r²SCAN+rVV10 run on magnesium- and zirconium-codoped wurtzite AlN, with 16.7% and 16.7% of cation sites occupied, respectively, zero stress, one Al₃₂Mg₈Zr₈N₄₈ special quasirandom structure (SQS) finished: theoretical density = 3.709 g/cm^3, effective polar optical phonon frequency in the plane normal to c = 600 cm^-1, effective polar phonon frequency for E ∥ c = 489 cm^-1
r²SCAN+rVV10 run on P42/nmc-phase HfO₂ whose cation sites are 3.12% Mg and whose O sites are 1.56% vacant, the vacancies compensating the dopant, coherent with the (001) plane of the polar phase at -3% biaxial strain, in its own most stable orientation, one SQS supercell (Hf₃₁MgO₆₃) (remark: the tetragonal cell is distorted, and is tetragonal only on average) finished: theoretical density = 10.571 g/cm^3, effective polar optical phonon frequency = 260 cm^-1
rev-vdW-DF2 run on solid Ti(C5H4Me)2Cl2, molecular crystal, space group Pnma, 4 formula units per primitive cell, hypothetical packing copied from the Hf analogue finished: crystal density = 1.591 g/cm^3, smallest lattice constant = 6.425 Å, intermediate lattice parameter = 12.087 Å, lattice constant along the longest cell axis = 14.894 Å
r²SCAN+rVV10 run on aluminum and yttrium co-doped monoclinic HfO₂ (P21/c) on 6.25% and 6.25% of cation sites respectively, with 3.12% of O sites vacant for charge compensation, zero stress, one Hf₂₈Al₂Y₂O₆₂ special quasirandom structure (SQS) finished: theoretical density = 9.391 g/cm^3, effective polar optical phonon frequency = 341 cm^-1
DFT (PBEsol) run on Al₃Ni [No. 62], chemical (antisite) disorder, S_LRO = 0.75, versus 1 for the ordered crystal and 0 for random site occupancy finished: calculated density = 3.95 g/cm^3, volumetric strain with respect to the ideal crystal with an equal number of sites (error bar of at least 0.5 percentage points) = 1.9 %
DFT (PBEsol) run on cobalt disilicide (CoSi₂) [No. 225], randomly distributed substitutional C on Si sites, defect-to-lattice-site ratio 5.8:100, corresponding to 9% of the silicon positions (remark: many defects may have changed form on relaxing; not fully relaxed) finished: calculated density = 5.16 g/cm^3, volumetric strain with respect to the ideal crystal with an equal number of sites (error bar of at least 0.5 percentage points) = -3.8 %
r²SCAN+rVV10 run on polar orthorhombic (Pca21) Hf0.25Zr0.75O2 with Sr on 3.12% of the cation sites and compensating vacancies on 1.56% of the O sites, stress-free, one quasi-random Zr24Hf7SrO63 cell finished: theoretical density = 6.928 g/cm^3, effective polar optical phonon frequency = 302 cm^-1
r²SCAN+rVV10 run on tetragonal (P42/nmc) Hf0.5Zr0.5O2 with Be on 9.38% of the cation sites and compensating vacancies on 4.69% of the O sites, stress-free, one quasi-random Zr15Hf14Be3O61 cell (remark: the tetragonal cell is distorted, and is tetragonal only on average) finished: theoretical density = 7.684 g/cm^3, effective polar optical phonon frequency = 253 cm^-1
DFT (PBEsol) run on Ta [Im-3m], randomly placed interstitial B atoms, 3.0 per 100 lattice sites finished: calculated density = 16.9 g/cm^3, volumetric strain with respect to the ideal crystal with an equal number of sites (error bar of at least 0.5 percentage points) = 1.7 %
r²SCAN+rVV10 run on 6.25 cat.% Sr-doped monoclinic (P21/c) ZrO₂ with charge-compensating vacancies on 3.12% of the oxygen sites and the dopants filling consecutive cation planes perpendicular to the c axis of the polar phase, no applied stress or strain, modeled with a Zr₃₀Sr₂O₆₂ cell finished: theoretical density = 5.715 g/cm^3, effective polar optical phonon frequency = 339 cm^-1
r²SCAN+rVV10 run on polar orthorhombic (Pca21) Hf0.5Zr0.5O2 with Ti on 12.5% of the cation sites, (111) film at 0% biaxial strain, one quasi-random Hf14Zr14Ti4O64 cell finished: theoretical density = 7.867 g/cm^3, effective polar optical phonon frequency = 288 cm^-1
r²SCAN+rVV10 run on wurtzite AlN with 33.3% Lu on the cation sublattice, (0001)-oriented film at -3% biaxial strain, single Al₃₂Lu₁₆N₄₈ special quasirandom structure finished: theoretical density = 6.368 g/cm^3, effective polar optical phonon frequency in the plane normal to c = 604 cm^-1, effective polar phonon frequency for E ∥ c = 536 cm^-1
r²SCAN+rVV10 run on P42/nmc-phase Hf₀.₅Zr₀.₅O₂ whose cation sites are 6.25% Er and whose O sites are 1.56% vacant, the vacancies compensating the dopant, coherent with the (111) plane of the polar phase at -2% biaxial strain, in its own most stable orientation, one SQS supercell (Hf₁₅Zr₁₅Er₂O₆₃) (remark: the tetragonal cell is distorted, and is tetragonal only on average) finished: theoretical density = 8.362 g/cm^3, effective polar optical phonon frequency = 242 cm^-1
r²SCAN+rVV10 run on tetragonal (P42/nmc) ZrO₂ co-doped with 3.12 at.% Zn and 3.12 at.% Mo (cation basis), zero stress, one Zr₃₀ZnMoO₆₄ special quasirandom structure (SQS) finished: theoretical density = 6.060 g/cm^3, effective polar optical phonon frequency = 218 cm^-1
DFT (PBEsol) run on zirconium nitride (ZrN) [No. 225], randomly located nitrogen vacancy defects (V_N), defect-to-lattice-site ratio 12.0:100, corresponding to 24% of the nitrogen positions finished: calculated density = 7.13 g/cm^3, volumetric strain with respect to the ideal crystal with an equal number of sites (error bar of at least 0.5 percentage points) = 0.4 %
DFT (PBEsol) run on niobium disilicide (NbSi₂) [No. 180], randomly located silicon vacancy defects (V_Si), defect-to-lattice-site ratio 5.8:100, corresponding to 9% of the silicon positions finished: calculated density = 5.57 g/cm^3, volumetric strain with respect to the ideal crystal with an equal number of sites (error bar of at least 0.5 percentage points) = -0.8 %
r²SCAN+rVV10 run on wurtzite-phase Ga₀.₇₅Sc₀.₂₅N in which 2.08% vacancies on the cation sublattice are compensated by 2.08% vacancies on the nitrogen sublattice, zero stress, one Ga₃₅Sc₁₂N₄₇ special quasirandom structure (SQS) finished: theoretical density = 5.217 g/cm^3, effective polar optical phonon frequency in the plane normal to c = 534 cm^-1, effective polar phonon frequency for E ∥ c = 466 cm^-1
r²SCAN+rVV10 run on Mg-W co-doped m-ZrO₂ (P21/c), 3.12 cat% Mg and 3.12 cat% W, zero stress, one Zr₃₀MgWO₆₄ special quasirandom structure (SQS) finished: theoretical density = 5.915 g/cm^3, effective polar optical phonon frequency = 345 cm^-1
r²SCAN+rVV10 run on wurtzite Al₀.₆₇Sc₀.₃₃N with 16.7% Y on the cation sublattice, (0001)-oriented film at 0% biaxial strain, single Al₂₄Sc₁₆Y₈N₄₈ special quasirandom structure finished: theoretical density = 3.787 g/cm^3, effective polar optical phonon frequency in the plane normal to c = 555 cm^-1, effective polar phonon frequency for E ∥ c = 417 cm^-1
r²SCAN+rVV10 run on polar orthorhombic (Pca21) HfO₂ with Sr on 3.12% of the cation sites and compensating vacancies on 1.56% of the O sites, (001)-oriented film at +3% biaxial strain, single Hf₃₁SrO₆₃ special quasirandom structure finished: theoretical density = 9.871 g/cm^3, effective polar optical phonon frequency = 264 cm^-1
rev-vdW-DF2 run on solid Zn2(C7H12NS2)4 (C7H12NS2 has SMILES CC1CCN(C(=S)[S-])CC1), P1̄ molecular crystal with 1 formula unit in the primitive unit cell finished: crystal density = 1.505 g/cm^3
r²SCAN+rVV10 run on polar orthorhombic (Pca21) Hf0.5Zr0.5O2 with V on 12.5% of the cation sites and N on 6.25% of the anion sites, stress-free, one quasi-random Hf14Zr14V4O60N4 cell finished: theoretical density = 7.729 g/cm^3, effective polar optical phonon frequency = 284 cm^-1
r²SCAN+rVV10 run on wurtzite GaN with 8.33% La on the cation sublattice, (0001)-oriented film at +2% biaxial strain, single Ga₄₄La₄N₄₈ special quasirandom structure finished: theoretical density = 6.029 g/cm^3, effective polar optical phonon frequency in the plane normal to c = 476 cm^-1, effective polar phonon frequency for E ∥ c = 460 cm^-1
DFT (PBEsol) run on VSi2 [P6222], randomly placed V vacancies, 5.8 per 100 lattice sites, or 17% of the V sites finished: calculated density = 4.41 g/cm^3, volumetric strain with respect to the ideal crystal with an equal number of sites (error bar of at least 0.5 percentage points) = -1.2 %